DFT results

C on O's site next to N on O's site in monoclinic ZrO2 (P21/c) (charge +2, spin 1/2, on the O site with 3 Zr at a mean 2.09 Å and the O site with 3 Zr at a mean 2.09 Å, about C1 symmetry, nucleus: Zr with 6 O at 2.04 to 2.29 Å and 1 C at 2.41 Å, 2.41 Å from the atom with the most spin) was studied in HSE06 (remark: hardly checked against measurements for such a metal; much of the isotropic part may be the PAW potential's error; the isotropic part is numerically unsure by about 3 MHz; the orbital term is left out, and may be large; the isotropic part lacks core polarization), where its smallest-magnitude principal value of the ⁹¹Zr hyperfine tensor equals -18.1 MHz, its A(⁹¹Zr) principal value (middle in magnitude) equals -18.9 MHz and its ⁹¹Zr principal hyperfine coupling constant of largest magnitude equals -33.7 MHz.